First-principles data

clean Ag(111) single-crystal surface, ordered monolayer of the alkyne C14H26 (R-C≡CH → RCC* + ½ H2, R = dodecyl), 5.56 molecules/nm², 2 per cell by optB88-vdW on rev-vdW-DF2 geometries (remark: this kind of calculation missed its lab check; such changes were mostly too negative; noisy by about 0.05 eV) -> change in work function on coating -1.64 eV
clean Au(111) single-crystal surface, ordered monolayer of the carboxylic acid C7H5F9O2 (R-COOH → RCOO* + ½ H2, R = 1H,1H,2H,2H-perfluorohexyl), 3.43 molecules/nm², 1 per cell by rev-vdW-DF2 (remark: this kind of calculation missed its lab check; such changes were mostly too negative; without the herringbone reconstruction) -> change in work function on coating 1.00 eV